Compound; Symmetry; Case; Functional; Remark; Result
BaMg2Sb2; I4/mmm, tetragonal; neutral missing Sb atom, periodic cell with 45 atoms; PBEsol; doubtful; "total spin moment ms of the cell 0.240 μ_B; maximum local spin moment 0.014 μ_B"
AuAg2SiSe4(100); I-42m, tetragonal; slab thickness = 11.5 Å; HSE06; -; computed energy gap 0.3 eV
AuGaTe2; P1, triclinic; Cd dopant on a Ga site (next to 1 Au and 4 Te), on 1 of 8 sublattice sites; r2SCAN+D3(BJ)-ATM; -; "computed widest band gap in the vicinity of the Fermi level 0.601 eV; computed E_gap (HOMO-LUMO) 0.000 eV"
Cs6Na3Ir3O2Cl16; P1, triclinic; close dopant pair; LC-ωPBE; doubtful: it includes the strain energy of another functional's geometry; binding energy Eb of the defect pair (negative for attraction) -0.167 eV